r²SCAN+U shifted to the HSE06 gap run on Bi2FeGaO6 [P21/c] finished: absorption threshold for vertical transitions at α = 1 μm⁻¹ = 3.09 eV, calculated onset–gap separation (E_onset − E_gap) = 0.16 eV, absorption threshold for vertical transitions at α = 10 μm⁻¹ = 3.35 eV, α_direct at λ = 589 nm = 0.00 per μm, theoretical maximum power conversion efficiency of a 0.5 μm thick solar cell from direct absorption = 3.5 %
r²SCAN+rVV10 shifted to the HSE06 gap run on C2H5ClN4 [P2_1/c, No. 14] finished: absorption threshold for vertical transitions at α = 1 μm⁻¹ = 5.77 eV, calculated onset–gap separation (E_onset − E_gap) = 0.01 eV, absorption threshold for vertical transitions at α = 10 μm⁻¹ = 5.99 eV, α_direct at λ = 589 nm = 0.00 per μm, theoretical maximum power conversion efficiency of a 0.5 μm thick solar cell from direct absorption = 0.0 %
r²SCAN+rVV10 shifted to the HSE06 gap run on C6H16I2N2Pt [C2/c] finished: absorption threshold for vertical transitions at α = 1 μm⁻¹ = 3.54 eV, calculated onset–gap separation (E_onset − E_gap) = 0.03 eV, absorption threshold for vertical transitions at α = 10 μm⁻¹ = 3.88 eV, α_direct at λ = 589 nm = 0.00 per μm, theoretical maximum power conversion efficiency of a 0.5 μm thick solar cell from direct absorption = 1.1 %
r²SCAN+rVV10 shifted to the HSE06 gap run on K3SbS4 [Cmc21] finished: absorption threshold for vertical transitions at α = 1 μm⁻¹ = 3.63 eV, calculated onset–gap separation (E_onset − E_gap) = 0.23 eV, absorption threshold for vertical transitions at α = 10 μm⁻¹ = 3.84 eV, α_direct at λ = 589 nm = 0.00 per μm, theoretical maximum power conversion efficiency of a 0.5 μm thick solar cell from direct absorption = 1.0 %
r²SCAN shifted to the HSE06 gap run on monoclinic erbium pentaphosphate (remark: 4f levels left out) finished: absorption threshold for vertical transitions at α = 1 μm⁻¹ = 8.43 eV, calculated onset–gap separation (E_onset − E_gap) = 0.94 eV, absorption threshold for vertical transitions at α = 10 μm⁻¹ = 8.92 eV, α_direct at λ = 589 nm = 0.00 per μm, theoretical maximum power conversion efficiency of a 0.5 μm thick solar cell from direct absorption = 0.0 %
r²SCAN+U shifted to the HSE06 gap run on CrZrTaO6 [P4_2nm, No. 102] finished: absorption threshold for vertical transitions at α = 1 μm⁻¹ = 4.44 eV, calculated onset–gap separation (E_onset − E_gap) = 0.40 eV, absorption threshold for vertical transitions at α = 10 μm⁻¹ = 5.21 eV, α_direct at λ = 589 nm = 0.00 per μm, theoretical maximum power conversion efficiency of a 0.5 μm thick solar cell from direct absorption = 0.0 %
r²SCAN+rVV10 shifted to the HSE06 gap run on C5H10N10O2 [P-1, No. 2] finished: absorption threshold for vertical transitions at α = 1 μm⁻¹ = 4.66 eV, calculated onset–gap separation (E_onset − E_gap) = 0.08 eV, absorption threshold for vertical transitions at α = 10 μm⁻¹ = 4.85 eV, α_direct at λ = 589 nm = 0.00 per μm, theoretical maximum power conversion efficiency of a 0.5 μm thick solar cell from direct absorption = 0.0 %
r²SCAN shifted to the HSE06 gap run on K2CrO3(SO4) [P2_1/c, No. 14] finished: absorption threshold for vertical transitions at α = 1 μm⁻¹ = 4.07 eV, calculated onset–gap separation (E_onset − E_gap) = 0.04 eV, absorption threshold for vertical transitions at α = 10 μm⁻¹ = 4.55 eV, α_direct at λ = 589 nm = 0.00 per μm, theoretical maximum power conversion efficiency of a 0.5 μm thick solar cell from direct absorption = 0.0 %
r²SCAN+rVV10 shifted to the HSE06 gap run on C8H10BLiO10 [P-1, No. 2] finished: absorption threshold for vertical transitions at α = 1 μm⁻¹ = 4.73 eV, calculated onset–gap separation (E_onset − E_gap) = 0.16 eV, absorption threshold for vertical transitions at α = 10 μm⁻¹ = 6.26 eV, α_direct at λ = 589 nm = 0.00 per μm, theoretical maximum power conversion efficiency of a 0.5 μm thick solar cell from direct absorption = 0.0 %
r²SCAN+rVV10 shifted to the HSE06 gap run on C2H5N3NaO4PS [P-1, No. 2] finished: absorption threshold for vertical transitions at α = 1 μm⁻¹ = 5.07 eV, calculated onset–gap separation (E_onset − E_gap) = 0.13 eV, absorption threshold for vertical transitions at α = 10 μm⁻¹ = 6.13 eV, α_direct at λ = 589 nm = 0.00 per μm, theoretical maximum power conversion efficiency of a 0.5 μm thick solar cell from direct absorption = 0.0 %
r²SCAN+U shifted to the HSE06 gap run on LaUCl6 [P-6] finished: absorption threshold for vertical transitions at α = 1 μm⁻¹ = 3.20 eV, calculated onset–gap separation (E_onset − E_gap) = 0.14 eV, absorption threshold for vertical transitions at α = 10 μm⁻¹ = 5.84 eV, α_direct at λ = 589 nm = 0.00 per μm, theoretical maximum power conversion efficiency of a 0.5 μm thick solar cell from direct absorption = 1.8 %
r²SCAN+U shifted to the HSE06 gap run on CrTiSbO6 [P42nm] finished: absorption threshold for vertical transitions at α = 1 μm⁻¹ = 3.62 eV, calculated onset–gap separation (E_onset − E_gap) = 0.26 eV, absorption threshold for vertical transitions at α = 10 μm⁻¹ = 4.28 eV, α_direct at λ = 589 nm = 0.00 per μm, theoretical maximum power conversion efficiency of a 0.5 μm thick solar cell from direct absorption = 0.9 %
r²SCAN+rVV10 shifted to the HSE06 gap run on Rb3K2TlCl6 [C2/m] finished: absorption threshold for vertical transitions at α = 1 μm⁻¹ = 5.21 eV, calculated onset–gap separation (E_onset − E_gap) = 0.03 eV, absorption threshold for vertical transitions at α = 10 μm⁻¹ = 5.64 eV, α_direct at λ = 589 nm = 0.00 per μm, theoretical maximum power conversion efficiency of a 0.5 μm thick solar cell from direct absorption = 0.0 %
r²SCAN shifted to the HSE06 gap run on KBe2P3O10 [C2/c] finished: absorption threshold for vertical transitions at α = 1 μm⁻¹ = 8.66 eV, calculated onset–gap separation (E_onset − E_gap) = 1.02 eV, absorption threshold for vertical transitions at α = 10 μm⁻¹ = 9.62 eV, α_direct at λ = 589 nm = 0.00 per μm, theoretical maximum power conversion efficiency of a 0.5 μm thick solar cell from direct absorption = 0.0 %
r²SCAN shifted to the HSE06 gap run on CaAuF5 [P-1, No. 2] finished: absorption threshold for vertical transitions at α = 1 μm⁻¹ = 4.76 eV, calculated onset–gap separation (E_onset − E_gap) = 0.12 eV, absorption threshold for vertical transitions at α = 10 μm⁻¹ = 5.82 eV, α_direct at λ = 589 nm = 0.00 per μm, theoretical maximum power conversion efficiency of a 0.5 μm thick solar cell from direct absorption = 0.0 %
r²SCAN shifted to the HSE06 gap run on Rb2Ca2Si3O9 [Pc, No. 7] finished: absorption threshold for vertical transitions at α = 1 μm⁻¹ = 6.48 eV, calculated onset–gap separation (E_onset − E_gap) = 0.68 eV, absorption threshold for vertical transitions at α = 10 μm⁻¹ = 7.56 eV, α_direct at λ = 589 nm = 0.00 per μm, theoretical maximum power conversion efficiency of a 0.5 μm thick solar cell from direct absorption = 0.0 %
r²SCAN shifted to the HSE06 gap run on beta-cesium sulfate finished: absorption threshold for vertical transitions at α = 1 μm⁻¹ = 8.01 eV, calculated onset–gap separation (E_onset − E_gap) = 0.99 eV, absorption threshold for vertical transitions at α = 10 μm⁻¹ = 8.14 eV, α_direct at λ = 589 nm = 0.00 per μm, theoretical maximum power conversion efficiency of a 0.5 μm thick solar cell from direct absorption = 0.0 %
r²SCAN+U shifted to the HSE06 gap run on SrMnF4 [Cmc2_1, No. 36] finished: absorption threshold for vertical transitions at α = 1 μm⁻¹ = 6.28 eV, calculated onset–gap separation (E_onset − E_gap) = 1.33 eV, absorption threshold for vertical transitions at α = 10 μm⁻¹ = 7.93 eV, α_direct at λ = 589 nm = 0.00 per μm, theoretical maximum power conversion efficiency of a 0.5 μm thick solar cell from direct absorption = 0.0 %
r²SCAN shifted to the HSE06 gap run on Na6OBr4 [R-3c, No. 167] finished: absorption threshold for vertical transitions at α = 1 μm⁻¹ = 3.53 eV, calculated onset–gap separation (E_onset − E_gap) = 0.34 eV, absorption threshold for vertical transitions at α = 10 μm⁻¹ = 5.84 eV, α_direct at λ = 589 nm = 0.00 per μm, theoretical maximum power conversion efficiency of a 0.5 μm thick solar cell from direct absorption = 1.4 %
r²SCAN+U shifted to the HSE06 gap run on RbInUCl6 [P-31c, No. 163] finished: absorption threshold for vertical transitions at α = 1 μm⁻¹ = 3.01 eV, calculated onset–gap separation (E_onset − E_gap) = 0.06 eV, absorption threshold for vertical transitions at α = 10 μm⁻¹ = 5.35 eV, α_direct at λ = 589 nm = 0.00 per μm, theoretical maximum power conversion efficiency of a 0.5 μm thick solar cell from direct absorption = 2.6 %
r²SCAN+U shifted to the HSE06 gap run on MgMnO2 [Pmmn, No. 59] finished: absorption threshold for vertical transitions at α = 1 μm⁻¹ = 4.45 eV, calculated onset–gap separation (E_onset − E_gap) = 0.83 eV, absorption threshold for vertical transitions at α = 10 μm⁻¹ = 5.23 eV, α_direct at λ = 589 nm = 0.00 per μm, theoretical maximum power conversion efficiency of a 0.5 μm thick solar cell from direct absorption = 0.0 %
r²SCAN+rVV10 shifted to the HSE06 gap run on Cs2TlSb2Cl9 [P-3m1, No. 164] finished: absorption threshold for vertical transitions at α = 1 μm⁻¹ = 3.00 eV, calculated onset–gap separation (E_onset − E_gap) = 0.09 eV, absorption threshold for vertical transitions at α = 10 μm⁻¹ = 3.21 eV, α_direct at λ = 589 nm = 0.00 per μm, theoretical maximum power conversion efficiency of a 0.5 μm thick solar cell from direct absorption = 4.4 %
r²SCAN shifted to the HSE06 gap run on BaLaBS4 [P2_1/m, No. 11] finished: absorption threshold for vertical transitions at α = 1 μm⁻¹ = 3.49 eV, calculated onset–gap separation (E_onset − E_gap) = 0.38 eV, absorption threshold for vertical transitions at α = 10 μm⁻¹ = 4.00 eV, α_direct at λ = 589 nm = 0.00 per μm, theoretical maximum power conversion efficiency of a 0.5 μm thick solar cell from direct absorption = 1.4 %
r²SCAN+rVV10 shifted to the HSE06 gap run on MnONH [R3m] finished: absorption threshold for vertical transitions at α = 1 μm⁻¹ = 3.52 eV, calculated onset–gap separation (E_onset − E_gap) = 0.27 eV, absorption threshold for vertical transitions at α = 10 μm⁻¹ = 3.57 eV, α_direct at λ = 589 nm = 0.00 per μm, theoretical maximum power conversion efficiency of a 0.5 μm thick solar cell from direct absorption = 1.1 %
r²SCAN shifted to the HSE06 gap run on MgSc2SnO6 [R3] finished: absorption threshold for vertical transitions at α = 1 μm⁻¹ = 5.59 eV, calculated onset–gap separation (E_onset − E_gap) = 0.02 eV, absorption threshold for vertical transitions at α = 10 μm⁻¹ = 6.13 eV, α_direct at λ = 589 nm = 0.00 per μm, theoretical maximum power conversion efficiency of a 0.5 μm thick solar cell from direct absorption = 0.0 %
r²SCAN+rVV10 shifted to the HSE06 gap run on NaPuSnCl6 [P-31c, No. 163] finished: absorption threshold for vertical transitions at α = 1 μm⁻¹ = 3.48 eV, calculated onset–gap separation (E_onset − E_gap) = 0.21 eV, absorption threshold for vertical transitions at α = 10 μm⁻¹ = 5.35 eV, α_direct at λ = 589 nm = 0.00 per μm, theoretical maximum power conversion efficiency of a 0.5 μm thick solar cell from direct absorption = 1.0 %
r²SCAN shifted to the HSE06 gap run on Y2CrO6 [C2/c, No. 15] finished: absorption threshold for vertical transitions at α = 1 μm⁻¹ = 3.22 eV, calculated onset–gap separation (E_onset − E_gap) = 0.07 eV, absorption threshold for vertical transitions at α = 10 μm⁻¹ = 3.40 eV, α_direct at λ = 589 nm = 0.00 per μm, theoretical maximum power conversion efficiency of a 0.5 μm thick solar cell from direct absorption = 2.8 %
r²SCAN+U shifted to the HSE06 gap run on CrSnAsO6 [P42nm] finished: absorption threshold for vertical transitions at α = 1 μm⁻¹ = 4.40 eV, calculated onset–gap separation (E_onset − E_gap) = 0.82 eV, absorption threshold for vertical transitions at α = 10 μm⁻¹ = 5.10 eV, α_direct at λ = 589 nm = 0.00 per μm, theoretical maximum power conversion efficiency of a 0.5 μm thick solar cell from direct absorption = 0.0 %
r²SCAN+U shifted to the HSE06 gap run on CaFe2(SeO3)4 [P1] finished: absorption threshold for vertical transitions at α = 1 μm⁻¹ = 3.41 eV, calculated onset–gap separation (E_onset − E_gap) = 0.09 eV, absorption threshold for vertical transitions at α = 10 μm⁻¹ = 3.88 eV, α_direct at λ = 589 nm = 0.00 per μm, theoretical maximum power conversion efficiency of a 0.5 μm thick solar cell from direct absorption = 1.7 %
r²SCAN+rVV10 shifted to the HSE06 gap run on C20H18F4N2NiO6 [P-1] finished: absorption threshold for vertical transitions at α = 1 μm⁻¹ = 4.92 eV, calculated onset–gap separation (E_onset − E_gap) = 0.29 eV, absorption threshold for vertical transitions at α = 10 μm⁻¹ = 5.61 eV, α_direct at λ = 589 nm = 0.00 per μm, theoretical maximum power conversion efficiency of a 0.5 μm thick solar cell from direct absorption = 0.0 %
r²SCAN shifted to the HSE06 gap run on Ca2Zn7F18 [P-1, No. 2] finished: absorption threshold for vertical transitions at α = 1 μm⁻¹ = 7.43 eV, calculated onset–gap separation (E_onset − E_gap) = 0.75 eV, absorption threshold for vertical transitions at α = 10 μm⁻¹ = 8.26 eV, α_direct at λ = 589 nm = 0.00 per μm, theoretical maximum power conversion efficiency of a 0.5 μm thick solar cell from direct absorption = 0.0 %
r²SCAN shifted to the HSE06 gap with spin–orbit coupling run on RbNaTl2I4 [P2/m, No. 10] finished: absorption threshold for vertical transitions at α = 1 μm⁻¹ = 3.22 eV, calculated onset–gap separation (E_onset − E_gap) = 0.14 eV, absorption threshold for vertical transitions at α = 10 μm⁻¹ = 3.88 eV, α_direct at λ = 589 nm = 0.00 per μm, theoretical maximum power conversion efficiency of a 0.5 μm thick solar cell from direct absorption = 2.7 %